According to DFT (LDA), CrV2ZnN (chromium vanadium zinc nitride) (space group P4/mmm) (constrained to the CrFe2ZnN lattice) has an electronic DOS in a window of about ±0.2 eV centered on the Fermi energy of 1.228 states/eV per atom and a highest spin magnetic moment among all atomic sites of 0.000 μ_B.

At the DFT-PBEsol level, fcc Mo shows an electronic DOS in a window of about ±0.2 eV centered on the Fermi energy of 1.259 states/eV per atom and a Fermi-surface average of vF of 5.514 10⁵ m/s.

According to DFT-PBEsol, intermetallic TiGa2 (space group Cmmm) has an electronic DOS in a window of about ±0.2 eV centered on the Fermi energy of 0.401 states/eV per atom.

According to DFT-r2SCAN, SiSb3 (space group R-3m) has an electronic DOS in a window of about ±0.2 eV centered on the Fermi energy of 0.353 states/eV per atom.

At the MS0 level, GaCoF6 (gallium cobalt fluoride) (space group R-3) shows an electronic DOS in a window of about ±0.2 eV centered on the Fermi energy of 0.618 states/eV per atom, a spin polarization near the Fermi level of -99.98 % and a highest spin magnetic moment among all atomic sites of 3.238 μ_B.

At the DFT-PBEsol level, intermetallic IrRu (space group I41/amd) shows an electronic DOS in a window of about ±0.2 eV centered on the Fermi energy of 0.895 states/eV per atom and a Fermi-surface average of vF of 6.622 10⁵ m/s.

According to DFT-r2SCAN, intermetallic MoTa2Nb4 (space group C2/m) (P = 6 GPa) has an electronic DOS in a window of about ±0.2 eV centered on the Fermi energy of 1.062 states/eV per atom.

At the OFR2 level, HfAu4Zn (space group F-43m) (on the lattice of HfCu4Zn) shows an electronic DOS in a window of about ±0.2 eV centered on the Fermi energy of 0.206 states/eV per atom.

According to vdW-DF-cx, intermetallic Hf4Mo (space group C2/m) has an electronic DOS in a window of about ±0.2 eV centered on the Fermi energy of 1.027 states/eV per atom.

According to DFT (LDA), Ge2SiC (space group R-3m) (P = 1.5 GPa) has an electronic DOS in a window of about ±0.2 eV centered on the Fermi energy of 0.203 states/eV per atom.

According to DFT-r2SCAN, Ta3MgN (tantalum magnesium nitride) (space group Cmcm) has an electronic DOS in a window of about ±0.2 eV centered on the Fermi energy of 0.301 states/eV per atom.

According to DFT-r2SCAN, intermetallic Rh2AgCu3 (space group P4/mmm) has an electronic DOS in a window of about ±0.2 eV centered on the Fermi energy of 0.810 states/eV per atom, a spin polarization near the Fermi level of -47.25 %, a Voigt–Reuss–Hill shear modulus of 51.18 GPa, a VRH Young's modulus of 139.7 GPa, an elastic constant C11 of 242.9 GPa and an elastic constant C12 of 124.3 GPa.

At the vdW-DF-cx level, Ga2B2N3As (space group P3m1) shows an electronic DOS in a window of about ±0.2 eV centered on the Fermi energy of 0.219 states/eV per atom.

According to r2SCAN+rVV10, intermetallic YCrNi4 (space group F-43m) has an electronic DOS in a window of about ±0.2 eV centered on the Fermi energy of 0.777 states/eV per atom, a spin polarization near the Fermi level of -34.73 % and a highest spin magnetic moment among all atomic sites of 3.799 μ_B.

At the r2SCAN+SOC level, A15 V3Sn (space group Pm-3n) (-3.6% uniaxial strain along [111], other dimensions held) shows an electronic DOS in a window of about ±0.2 eV centered on the Fermi energy of 1.337 states/eV per atom, a total energy per atom referenced to zero strain of 12.61 meV/atom and a uniaxial tensile stress (negative in compression) of -7.851 GPa.

At the DFT-HSE06 level, Ti3V3C4 (titanium vanadium carbide) (space group P3m1) shows an electronic DOS in a window of about ±0.2 eV centered on the Fermi energy of 0.293 states/eV per atom, a spin polarization near the Fermi level of 15.35 % and a highest spin magnetic moment among all atomic sites of 0.949 μ_B.

According to DFT-r2SCAN, V2CuSi (vanadium copper silicide) (space group Ama2) has an electronic DOS in a window of about ±0.2 eV centered on the Fermi energy of 0.772 states/eV per atom.

According to DFT (LDA), L12 PdCu3 (space group Pm-3m) (+1.5% uniaxial strain along [110], other dimensions held) (remark: doubtful: the k-mesh, or the interpolation on it, may be too coarse) has an electronic DOS in a window of about ±0.2 eV centered on the Fermi energy of 0.391 states/eV per atom and a Fermi-surface average of vF of 6.747 10⁵ m/s.

According to DFT-r2SCAN, TaNb2Mo3 (space group P2/m) (-0.5% biaxial strain in the (001) plane) has an electronic DOS in a window of about ±0.2 eV centered on the Fermi energy of 0.649 states/eV per atom, a total energy per atom referenced to zero strain of 0.734 meV/atom and a mean biaxial stress (tension positive) of -1.120 GPa.

At the DFT-r2SCAN level, Ba2SrRuO6 (barium strontium ruthenium oxide) (space group I4/m) shows an electronic DOS in a window of about ±0.2 eV centered on the Fermi energy of 0.473 states/eV per atom, a spin polarization near the Fermi level of 100 % and a highest spin magnetic moment among all atomic sites of 1.405 μ_B.

At the DFT-PBEsol level, Ni8N (nickel nitride) (space group Fm-3m) ((111)-layered antiferromagnetic order) shows an electronic DOS in a window of about ±0.2 eV centered on the Fermi energy of 1.510 states/eV per atom, a highest spin magnetic moment among all atomic sites of 0.517 μ_B and a relative energy E_rel (FM-initialized state taken as zero) of 4.20 meV per Ni atom.

At the DFT-HSE06 level, intermetallic Pd2CuSn (space group P4/mmm) shows an electronic DOS in a window of about ±0.2 eV centered on the Fermi energy of 0.351 states/eV per atom and a Fermi-surface average of vF of 8.022 10⁵ m/s.

According to optB88-vdW, Ba2Ga3Al4Ge (barium gallium aluminum germanide) (space group P-4m2) ((001)-plane biaxial strain: +4.5%) has an electronic DOS in a window of about ±0.2 eV centered on the Fermi energy of 0.331 states/eV per atom.

At the BEEF-vdW level, intermetallic Mo2Co (space group I4/mcm) shows an electronic DOS in a window of about ±0.2 eV centered on the Fermi energy of 1.123 states/eV per atom.

At the DFT-r2SCAN level, intermetallic BaSr2Ca3 (space group P4/mmm) ((100)-plane biaxial strain: -1%) shows an electronic DOS in a window of about ±0.2 eV centered on the Fermi energy of 1.392 states/eV per atom, a total energy per atom referenced to zero strain of -0.233 meV/atom and a mean biaxial stress (tension positive) of -0.002 GPa.

At the DFT-r2SCAN level, Rh5Ge (rhodium germanide) (space group C2/m) ((001)-plane biaxial strain: -3%) shows an electronic DOS in a window of about ±0.2 eV centered on the Fermi energy of 1.068 states/eV per atom, a total energy per atom referenced to zero strain of 42.68 meV/atom and a mean biaxial stress (tension positive) of -17.75 GPa.

According to r2SCAN+D4, Al5NAs2Bi2 (space group R3m) (on the lattice of Al5NAs2Sb2) has an electronic DOS in a window of about ±0.2 eV centered on the Fermi energy of 0.169 states/eV per atom.

At the DFT-PBEsol level, La3Pd2Ge4 (lanthanum palladium germanide) (space group C2/m) (-0.5% uniaxial deformation along [010]) shows an electronic DOS in a window of about ±0.2 eV centered on the Fermi energy of 0.545 states/eV per atom, a total energy per atom referenced to zero strain of 0.197 meV/atom and a uniaxial tensile stress (negative in compression) of -0.483 GPa.

At the DFT-HSE06 level, MnPtGe (manganese platinum germanide) (space group P63/mmc) shows an electronic DOS in a window of about ±0.2 eV centered on the Fermi energy of 0.268 states/eV per atom, a spin polarization near the Fermi level of 2.59 % and a highest spin magnetic moment among all atomic sites of 4.249 μ_B.

At the DFT-HSE06 level, MnRh2Sb (manganese rhodium antimonide) (space group I4/mmm) shows an electronic DOS in a window of about ±0.2 eV centered on the Fermi energy of 0.256 states/eV per atom, a spin polarization near the Fermi level of 15.83 % and a highest spin magnetic moment among all atomic sites of 4.296 μ_B.

At the DFT (LDA) level, L21 InMnAu2 (constrained to the MgMnAu2 lattice) shows an electronic DOS in a window of about ±0.2 eV centered on the Fermi energy of 0.381 states/eV per atom, a Fermi-surface average of vF of 8.093 10⁵ m/s, a spin polarization near the Fermi level of -18.87 % and a highest spin magnetic moment among all atomic sites of 3.577 μ_B.

According to DFT (LDA), Ti2MoNi (space group P4/mmm) (on the lattice of Ti2MoPd) has an electronic DOS in a window of about ±0.2 eV centered on the Fermi energy of 0.931 states/eV per atom and a Fermi-surface average of vF of 2.880 10⁵ m/s.